{"compound": "Ta2TiSiC4", "space_group": "P3m1", "system": "W atom occupying a Ta lattice site (site 1 of 2), sublattice concentration 1/8", "method": "DFT-r2SCAN", "density of electronic states g(E) within roughly 0.4 eV on either side of the Fermi level [states/eV per atom]": 0.394}